First-principles data

r2SCAN with semicore states run on amorphous InGaZnO4 of low density (4.75 g/cm³), O atom (bonded to 2 In and 2 Zn at 1.99 to 2.32 Å), defect-free, quenched sample 8 (remark: such values missed their lab check; a learned potential made the glass) finished: C_Q(¹⁷O) = 3.36 MHz